DFT results

MACE-MPA-0 (machine-learned potential) run on Bi1 O5 Rb1 Sr2 (#71) finished: G_Hill = 38.41 GPa, Young's modulus (Voigt–Reuss–Hill average) = 98.60 GPa, Poisson's ratio (Hill) = 0.284, polycrystalline longitudinal sound velocity = 4.743 km/s, isotropic aggregate VS = 2.607 km/s, Debye temperature (elastic) = 330.4 K
PET-OMat-S (machine-learned potential) run on Ca1 O8 V3 (#12) finished: G_Hill = 35.30 GPa, Young's modulus (Voigt–Reuss–Hill average) = 88.60 GPa, Poisson's ratio (Hill) = 0.255, polycrystalline longitudinal sound velocity = 5.836 km/s, isotropic aggregate VS = 3.346 km/s, Debye temperature (elastic) = 458.2 K
SevenNet-l3i5 (machine-learned potential) run on Al10 Co8 Cu1 Ir1 (#10) finished: G_Hill = 73.60 GPa, Young's modulus (Voigt–Reuss–Hill average) = 194.7 GPa, maximum zone-centre vibrational frequency of the computational cell = 373.3 cm-1, Co₄CuAl₅–Co₄IrAl₅ mixing energy (R-3m endmembers as reference) = -1.861 meV/atom, Poisson's ratio (Hill) = 0.323, polycrystalline longitudinal sound velocity = 6.390 km/s
PET-MAD-S 1.6+D3(BJ) (machine-learned potential) run on As1 Cd1 P1 Sr2 (#36) finished: G_Hill = 28.45 GPa, Young's modulus (Voigt–Reuss–Hill average) = 70.84 GPa, Poisson's ratio (Hill) = 0.245, polycrystalline longitudinal sound velocity = 4.198 km/s, isotropic aggregate VS = 2.439 km/s, Debye temperature (elastic) = 267.5 K
PET-OMat-S (machine-learned potential) run on Ge1 Ir3 (#140) finished: G_Hill = 103.3 GPa, Young's modulus (Voigt–Reuss–Hill average) = 275.3 GPa, elastic constant C11 = 419.9 GPa, elastic constant C12 = 189.7 GPa, elastic constant C13 = 203.2 GPa, elastic constant C33 = 435.3 GPa
DFT-PBEsol run on Al3 As1 P1 Sb1 (#21) finished: G_Hill = 36.57 GPa, Young's modulus (Voigt–Reuss–Hill average) = 93.25 GPa, Poisson's ratio (Hill) = 0.275, hardness (Vickers, empirical estimate) = 5.522 GPa
MACE-MPA-0 (machine-learned potential) run on As1 Ca1 P1 (#6) finished: G_Hill = 24.68 GPa, Young's modulus (Voigt–Reuss–Hill average) = 63.21 GPa, CaAs₂–CaP₂ mixing energy (P21/m endmembers as reference) = 35.5 meV/atom, Poisson's ratio (Hill) = 0.281, polycrystalline longitudinal sound velocity = 4.667 km/s, isotropic aggregate VS = 2.576 km/s
MACE-MPA-0 (machine-learned potential) run on Rh2 Si1 Ti1 (#139) finished: G_Hill = 66.88 GPa, Young's modulus (Voigt–Reuss–Hill average) = 182.3 GPa, elastic constant C11 = 269.0 GPa, elastic constant C12 = 226.1 GPa, elastic constant C13 = 168.6 GPa, elastic constant C33 = 333.6 GPa
Stillinger-Weber (force field) run on Cd2 S2 Se1 Te3 Zn4 (#8) finished: G_Hill = 30.85 GPa, Young's modulus (Voigt–Reuss–Hill average) = 80.14 GPa, maximum zone-centre vibrational frequency of the computational cell = 414.2 cm-1, CdZn₂STe₂–CdZn₂SSe₂ mixing energy (P3m1 endmembers as reference) = 5.810 meV/atom, Poisson's ratio (Hill) = 0.299, polycrystalline longitudinal sound velocity = 4.490 km/s
PET-MAD-S 1.6 (machine-learned potential) run on Bi4 Pd1 Rh1 (#123) finished: G_Hill = 15.88 GPa, Young's modulus (Voigt–Reuss–Hill average) = 44.58 GPa, elastic constant C11 = 100.4 GPa, elastic constant C12 = 80.86 GPa, elastic constant C13 = 53.14 GPa, elastic constant C33 = 122.2 GPa
EAM (force field) run on Cu3 Ni2 Pt1 (#166) finished: G_Hill = 62.06 GPa, Young's modulus (Voigt–Reuss–Hill average) = 166.0 GPa, elastic constant C11 = 270.4 GPa, elastic constant C12 = 145.0 GPa, elastic constant C13 = 101.5 GPa, elastic constant C33 = 293.1 GPa
MACE-MPA-0 (machine-learned potential) run on Ba1 Ge1 O7 Si1 Zn2 (#11) finished: G_Hill = 27.34 GPa, Young's modulus (Voigt–Reuss–Hill average) = 74.00 GPa, maximum zone-centre vibrational frequency of the computational cell = 942.8 cm-1, BaZn₂Si₂O₇–BaZn₂Ge₂O₇ mixing energy (Cmcm endmembers as reference) = -0.185 meV/atom, Poisson's ratio (Hill) = 0.353, polycrystalline longitudinal sound velocity = 5.247 km/s
MACE-MPA-0 (machine-learned potential) run on Zr3ScCo8Al4 (Pm-3m) finished: G_Hill = 65.00 GPa, Young's modulus (Voigt–Reuss–Hill average) = 171.6 GPa, elastic constant C11 = 220.7 GPa, elastic constant C12 = 128.0 GPa, elastic constant C44 = 81.56 GPa, maximum zone-centre vibrational frequency of the computational cell = 302.6 cm-1
DFT-PBEsol run on cubic BaSnO3 (Pm-3m) (remark: doubtful: two programs disagree under PBEsol) finished: G_Hill = 97.05 GPa, Young's modulus (Voigt–Reuss–Hill average) = 240.0 GPa, Poisson's ratio (Hill) = 0.236, polycrystalline longitudinal sound velocity = 6.251 km/s, isotropic aggregate VS = 3.673 km/s, Debye temperature (elastic) = 502.5 K; vs experiment: shear modulus 99.9 GPa (cubic, ceramic), Young's modulus 244 GPa (cubic, ceramic, 298 K, about 95% dense), Poisson's ratio 0.22 (cubic, ceramic), longitudinal speed of sound 6373 m/s (cubic, ceramic, ultrasonic pulse-echo), transverse speed of sound 3814 m/s, or 3.814 km/s (cubic, ceramic, ultrasonic pulse-echo), Debye temperature 522 K (ceramic, from elastic constants, 95% dense, ultrasonic pulse-echo)
EAM (force field) run on Fe5PtPd3Ni (P4mm) finished: G_Hill = 53.91 GPa, Young's modulus (Voigt–Reuss–Hill average) = 146.5 GPa, elastic constant C11 = 254.9 GPa, elastic constant C12 = 109.7 GPa, elastic constant C13 = 160.3 GPa, elastic constant C33 = 191.7 GPa
PET-OMat-S (machine-learned potential) run on N3 Nb1 Ti1 Zr1 (#107) finished: G_Hill = 111.8 GPa, Young's modulus (Voigt–Reuss–Hill average) = 291.1 GPa, elastic constant C11 = 436.1 GPa, elastic constant C12 = 223.1 GPa, elastic constant C13 = 124.1 GPa, elastic constant C33 = 412.6 GPa
DFT-PBEsol run on Cd4 Hg1 Se1 Te4 (#82) finished: G_Hill = 14.36 GPa, Young's modulus (Voigt–Reuss–Hill average) = 38.80 GPa, elastic constant C11 = 59.02 GPa, elastic constant C12 = 33.35 GPa
SevenNet-l3i5 (machine-learned potential) run on Co1 Hf5 Zn4 (#123) (remark: doubtful: it relaxed to a cell whose proportions differ from the given one's by over 8%) finished: G_Hill = 22.59 GPa, Young's modulus (Voigt–Reuss–Hill average) = 63.91 GPa, elastic constant C11 = 159.0 GPa, elastic constant C12 = 108.3 GPa, elastic constant C13 = 114.7 GPa, elastic constant C33 = 134.0 GPa
PET-OMAD-S (machine-learned potential) run on Mo2 Ta1 Ti1 (#63) finished: G_Hill = 35.00 GPa, Young's modulus (Voigt–Reuss–Hill average) = 98.80 GPa, Poisson's ratio (Hill) = 0.411, polycrystalline longitudinal sound velocity = 4.591 km/s, isotropic aggregate VS = 1.782 km/s, Debye temperature (elastic) = 239.5 K
PET-OMat-S (machine-learned potential) run on Ga1 N1 Zr2 (#166) finished: G_Hill = 67.43 GPa, Young's modulus (Voigt–Reuss–Hill average) = 173.1 GPa, Poisson's ratio (Hill) = 0.283, polycrystalline longitudinal sound velocity = 5.721 km/s, isotropic aggregate VS = 3.147 km/s, Debye temperature (elastic) = 412.4 K
MACE-MPA-0+D3(BJ) (machine-learned potential) run on Ag1 S1 Te1 Y1 (#4) finished: G_Hill = 24.46 GPa, Young's modulus (Voigt–Reuss–Hill average) = 64.11 GPa, maximum zone-centre vibrational frequency of the computational cell = 252.8 cm-1, Poisson's ratio (Hill) = 0.310, polycrystalline longitudinal sound velocity = 3.849 km/s, isotropic aggregate VS = 2.018 km/s
PET-OMat-S (machine-learned potential) run on Ga4 Pt3 Sr1 (#123) finished: G_Hill = 21.19 GPa, Young's modulus (Voigt–Reuss–Hill average) = 59.04 GPa, elastic constant C11 = 120.8 GPa, elastic constant C12 = 69.44 GPa, elastic constant C13 = 82.77 GPa, elastic constant C33 = 117.6 GPa
PET-OMat-S+D3(BJ) (machine-learned potential) run on Al2 As2 B1 In2 P3 (#8) finished: G_Hill = 40.95 GPa, Young's modulus (Voigt–Reuss–Hill average) = 104.8 GPa, maximum zone-centre vibrational frequency of the computational cell = 683.5 cm-1, In₂Al₂BP₅–In₂Al₂BAs₅ mixing energy (Cm endmembers as reference) = -15.47 meV/atom, Poisson's ratio (Hill) = 0.280, hardness (Vickers, empirical estimate) = 6.184 GPa
PET-OMat-S (machine-learned potential) run on Ni2AgAl3 (P3m1) finished: G_Hill = 38.26 GPa, Young's modulus (Voigt–Reuss–Hill average) = 103.3 GPa, elastic constant C11 = 157.4 GPa, elastic constant C12 = 102.1 GPa, elastic constant C13 = 70.76 GPa, elastic constant C33 = 237.8 GPa
MACE-MPA-0 (machine-learned potential) run on Fe5 Pd1 (#10) finished: G_Hill = 74.01 GPa, Young's modulus (Voigt–Reuss–Hill average) = 194.9 GPa, Poisson's ratio (Hill) = 0.317, polycrystalline longitudinal sound velocity = 5.713 km/s, isotropic aggregate VS = 2.959 km/s, Debye temperature (elastic) = 423.5 K
MACE-MPA-0 (machine-learned potential) run on Co1 Ge2 Ru1 Y1 (#119) finished: G_Hill = 54.50 GPa, Young's modulus (Voigt–Reuss–Hill average) = 142.3 GPa, elastic constant C11 = 181.3 GPa, elastic constant C12 = 85.44 GPa, elastic constant C13 = 97.27 GPa, elastic constant C33 = 177.0 GPa
MACE-MPA-0 (machine-learned potential) run on Ag1 In1 Te4 (#2) finished: G_Hill = 11.40 GPa, Young's modulus (Voigt–Reuss–Hill average) = 29.78 GPa, Poisson's ratio (Hill) = 0.307, polycrystalline longitudinal sound velocity = 2.506 km/s, isotropic aggregate VS = 1.324 km/s, Debye temperature (elastic) = 139.9 K
DFT (r2SCAN) run on Ca1 Ge1 O7 Si1 Zr1 (#1) finished: G_Hill = 60.70 GPa, Young's modulus (Voigt–Reuss–Hill average) = 159.2 GPa, Poisson's ratio (Hill) = 0.312, polycrystalline longitudinal sound velocity = 7.458 km/s, isotropic aggregate VS = 3.900 km/s, Debye temperature (elastic) = 552.2 K
PET-OMAD-S (machine-learned potential) run on Br6 Cd1 In1 Tl1 (#149) finished: G_Hill = 6.28 GPa, Young's modulus (Voigt–Reuss–Hill average) = 16.82 GPa, elastic constant C11 = 34.71 GPa, elastic constant C12 = 19.27 GPa, elastic constant C13 = 12.69 GPa, elastic constant C33 = 16.02 GPa
PET-OMat-S (machine-learned potential) run on Mg1 Sc5 Zn4 (#123) finished: G_Hill = 35.30 GPa, Young's modulus (Voigt–Reuss–Hill average) = 89.67 GPa, elastic constant C11 = 94.04 GPa, elastic constant C12 = 52.35 GPa, elastic constant C13 = 54.31 GPa, elastic constant C33 = 77.42 GPa
hybrid DFT (HSE06) run on SrPo (Fm-3m) finished: G_Hill = 18.98 GPa, Young's modulus (Voigt–Reuss–Hill average) = 47.61 GPa, elastic constant C11 = 73.31 GPa, elastic constant C12 = 11.74 GPa, elastic constant C44 = 13.59 GPa, Poisson's ratio (Hill) = 0.254
PET-OMAD-S (machine-learned potential) run on CdHg4Se3S2 (P1) finished: G_Hill = 13.94 GPa, Young's modulus (Voigt–Reuss–Hill average) = 38.44 GPa, maximum zone-centre vibrational frequency of the computational cell = 263.1 cm-1, CdHg₄Se₅–CdHg₄S₅ mixing energy (I-4 endmembers as reference) = 4.504 meV/atom, Poisson's ratio (Hill) = 0.379, polycrystalline longitudinal sound velocity = 3.104 km/s